DFT results

We ran DFT-HSE06 on LiAlCl4 (I-4) and found that its calculated band gap is 7.20 eV.
We ran DFT-HSE06 on Ti2Pd2GeSi (R3m) (+2.4% biaxial (0001) strain at constant perpendicular cell length) and found that its calculated band gap is 0.87 eV.
When TaNb4 (I4/mmm) is calculated with rev-vdW-DF2, the calculated band gap is 0.00 eV.
We ran DD-RSH-CAM on Sc5Al3N8 (P4mm) and found that its calculated band gap is 1.60 eV.
When germanium ditelluride (GeTe2) (P41212) is calculated with DFT-PBEsol (remark: doubtful: the gap is so narrow that the bands may be crossed or inverted), the calculated band gap is 0.08 eV. As measured, GeTe2 (phase not stated) has an optical gap of 0.7 eV (film, crystallised by annealing at 200 C, 100 nm thick, Tauc plot).
When MgPdGa (I4mm) is calculated with DFT (LDA), the calculated band gap is 0.00 eV.
When Ca2N2Se (C2/c) is calculated with HISS (remark: doubtful: it relaxed to a cell whose proportions differ from the given one's by over 8%), the calculated band gap is 0.67 eV.
We ran DFT-HSE06 on LiNbO3-type zinc tin trioxide (+3% biaxial (11-20) strain at constant perpendicular cell length) and found that its calculated band gap is 2.60 eV. As measured, unstrained ZnSnO3 (R3c) has a band gap of 3.4 eV.
We ran MN12-SX on SrMg2N2 (P-3m1) (+0.75% uniaxial strain along [1-100]) and found that its calculated band gap is 3.07 eV.
We ran evGW@r²SCAN on BaSrOsH6 (F-43m) and found that its calculated band gap is 4.07 eV.
We ran DFT-HSE06 on TiRu2PtAl2 (Cmmm) and found that its calculated band gap is 0.00 eV.
We ran TM on AgNiTe2 (R-3m) and found that its calculated band gap is 0.00 eV.
When brookite (titanium(IV) oxide) (+0.8% uniaxial strain parallel to [001]) is calculated with vdW-DF3-opt1, the calculated band gap is 2.36 eV. In the lab, unstrained TiO2 (brookite, Pbca) shows a band gap of 3.2 eV.
We ran DFT (LDA) on Ti2ZrN3 (I4/mmm) (at the lattice parameters of Ti2NbN3) and found that its calculated band gap is 0.00 eV.
When lithium zinc antimonide (LiZnSb) (F-43m) is calculated with HSE06@PBE, the calculated band gap is 1.39 eV.
We ran GW (G0W0@r²SCAN) on MgCdHg2Se4 (I-42m) (uniaxial [100] strain of +1.6%, laterally clamped) and found that its calculated band gap is 1.03 eV.